formula	system	functional	Hirshfeld charge on the W atom [e]	Hirshfeld charge on the O atom [e]	least positive Hirshfeld charge on one ethyl ligand [e]	most positive Hirshfeld charge on one ethyl ligand [e]
gaseous W(O)Et4	name: tetraethyloxotungsten	ωB97X-D3(BJ)	0.66	-0.32	-0.11	-0.07